DFT results

## LaSmTa2O8 (space group P2)
r²SCAN results
formation energy: -3.52 eV/atom

## Hf3TiAl3 (space group P6mm)
r²SCAN results
magnetic moment: 0.00 μB/atom

## beryllium gallium tin arsenide (BeGa2SnAs4) (space group I-4, No. 82), carriers: electrons
PBEsol, with the gap widened to HSE06's results
electronic permittivity with the gap widened to HSE06's: 11.5
static permittivity with the gap widened to HSE06's: 13.3

## tin tungsten sulfide (Sn2WS2) (space group P-6m2, No. 187)
vdW-DF-cx results
formation energy: -0.45 eV/atom

## NiCo2O4 (space group Imma)
r²SCAN results
largest atomic moment: 2.51 μB
magnetisation: 0.35 T
size of the spin polarisation at Fermi level: 100 %
lead of parallel spins over the best other order: -104 meV per magnetic atom
measured: NiCo2O4 (spinel, Fd-3m): saturation moment per atom = 0.214 μB

## rubidium molybdenum oxide (Rb2MoO4) (space group C2/m, No. 12)
r²SCAN results
bulk modulus: 29 GPa

## intermetallic FeAl (space group P4/mmm, No. 123)
r²SCAN results
bulk modulus: 141 GPa
measured: FeAl (Pm-3m): bulk modulus = 138 GPa (298 K, isothermal)

## SnGeSi2 (space group Pna21), (101) surface
r²SCAN results
surface energy: 1.14 J/m2

## (C2H6)(CH4)(HCl)2(PBrF2) (space group P1), (111) surface
r2SCAN+rVV10 results
remark: perhaps lowered by a distortion
surface energy: 0.09 J/m2

## CoScB2O6(2-1-16) surface (space group R-3, No. 148), spin-paired calculation
r²SCAN results
surface energy: 1.37 J/m2

## lithium magnesium silicide (Li12Mg3Si4) (space group I-43d, No. 220)
r²SCAN results
spin polarisation of the current, negative for the minority spin: 0.00 %
lowest plasma frequency of any direction: 1.39 eV
highest plasma frequency of any direction: 1.39 eV
resistivity times mean free path: 105.9 10⁻¹⁶ Ω m²
resistivity times mean free path, along the best axis: 105.9 10⁻¹⁶ Ω m²
resistivity times mean free path, along the worst axis: 105.9 10⁻¹⁶ Ω m²

## sodium arsenide (Na7As) (space group P4/mmm, No. 123)
r²SCAN results
remark: the magnetic order is undecided
largest atomic moment: 0.09 μB
magnetisation: 0.04 T
size of the spin polarisation at Fermi level: 2 %